DFT results

| crystal | space group | functional | result |
|---|---|---|---|
| Rb4As2S5 | Cm | r2SCAN+rVV10 | hole mass (at 4° from [101]) 3.0 m_e; hole mass (at 14° from [10−1]) 5.0 m_e; hole mass (along b) 5.1 m_e |
| C₈H₁₂CdN₁₀O₂ | No. 9 | r2SCAN+rVV10 | hole mass (at 7° from [101]) 11 m_e; hole mass (along b) 14 m_e; hole mass (at 12° from [10−1]) 28 m_e |
| Li3VO4·8H2O | P1 | r2SCAN+rVV10 | hole mass (at 4° from c) 12 m_e; hole mass (at 5° from the normal to the ac plane) 35 m_e |
| ZnSc₂GeO₆ | No. 146 | r²SCAN | hole mass (in the ab plane) 2.4 m_e; hole mass (along c) 2.1 m_e |
| C13H8Br3CuN2O | Pc | r2SCAN+rVV10 | hole mass (along a) 2.3 m_e |
| Cs₃NaCr₂Cl₉ | No. 164 | r2SCAN+U+rVV10 | hole mass (in the ab plane) 2.3 m_e; hole mass (along c) 2.4 m_e |
| TlNBr | No. 14 | r2SCAN+rVV10 | hole mass (along b) 0.45 m_e; hole mass (along c) 0.67 m_e; hole mass (normal to the bc plane) 40 m_e |
| C₃₂H₂₈N₆NiO₄ | No. 2 | r2SCAN+rVV10 | hole mass (at 17° from the normal to the bc plane) 33 m_e |